Calculated properties

r2SCAN on HSE06 geometries run on BN (F-43m), C-on-B substitution neighboring the H interstitial, charge -1, spin 1/2, about Cs symmetry, nucleus: B with 4 N at 1.48 to 1.58 Å, 2.8 Å from the atom with the most spin, mean of 2 alike (remark: this charge is never the stable one; in a test radical the isotropic part was over 25% off the all-electron value) finished: isotropic ¹¹B hyperfine coupling constant = -8.99 MHz, A_dip(¹¹B) (A∥ = A_iso + 2A_dip) = 1.34 MHz
HSE run on 4H-SiC (P63mc), B-on-Si substitution neighboring a S-on-C substitution, 4H polytype, charge 0, spin 1/2, on the hexagonal site of C and the hexagonal site of Si, about Cs symmetry, nucleus: B with 3 C at 1.69 Å and 1 S at 2.09 Å, part of the defect, 3.61 Å from the atom with the most spin (remark: the cell is far too small for this state; sensitive to the k-mesh; in a test radical the isotropic part was over 25% off the all-electron value) finished: isotropic ¹¹B hyperfine coupling constant = 0.15 MHz, A_dip(¹¹B) (A∥ = A_iso + 2A_dip) = 0.13 MHz